## free pair of neutral carbon and titanium atoms, lowest state identified, spin-unrestricted SCF
scalar-relativistic r2SCAN results
Nα − Nβ at R = 1.2 Å: 0.00
Nα − Nβ at R = 1.3 Å: 0.00
Nα − Nβ at R = 1.4 Å: 0.00

## free pair of neutral xenon and tungsten atoms, lowest state identified, spin-unrestricted SCF
scalar-relativistic PBE0 results
remark: unlike r2SCAN's
Nα − Nβ at R = 0.6 Å: 2
Nα − Nβ at R = 2.2 Å: 4

## atomic Sb (isolated, charge 0), lowest-energy state found with spin polarization allowed
scalar-relativistic r2SCAN results
net number of unpaired spins: 3
highest occupied orbital energy: -5.83 eV

## free pair of neutral scandium and bismuth atoms, lowest state identified, spin-unrestricted SCF
scalar-relativistic Hartree-Fock results
remark: unlike r2SCAN's
Nα − Nβ at R = 1.8 Å: 2
Nα − Nβ at R = 2 Å: 2

## an isolated pair of neutral N and Sn atoms, lowest electronic state found, spin-unrestricted
scalar-relativistic r2SCAN results
Nα − Nβ at R = 1 Å: 1
Nα − Nβ at R = 1.1 Å: 1
Nα − Nβ at R = 1.2 Å: 1
Nα − Nβ at R = 1.3 Å: 1
Nα − Nβ at R = 1.4 Å: 1
Nα − Nβ at R = 1.5 Å: 1

## free pair of neutral sulfur and mercury atoms, lowest state identified, spin-unrestricted SCF
scalar-relativistic Hartree-Fock results
remark: unlike r2SCAN's
Nα − Nβ at R = 0.5 Å: 2
Nα − Nβ at R = 0.6 Å: 2
Nα − Nβ at R = 0.7 Å: 2
Nα − Nβ at R = 2 Å: 2
Nα − Nβ at R = 2.2 Å: 2

## an isolated pair of neutral Na and Mn atoms, lowest electronic state found, spin-unrestricted
scalar-relativistic r2SCAN results
Nα − Nβ at R = 1 Å: 2
Nα − Nβ at R = 1.1 Å: 2
Nα − Nβ at R = 1.2 Å: 4
Nα − Nβ at R = 1.3 Å: 4
Nα − Nβ at R = 2.6 Å: 6
Nα − Nβ at R = 2.8 Å: 6

## free pair of neutral neon and indium atoms, lowest state identified, spin-unrestricted SCF
scalar-relativistic Hartree-Fock results
remark: unlike r2SCAN's
Nα − Nβ at R = 0.5 Å: 3
Nα − Nβ at R = 0.8 Å: 3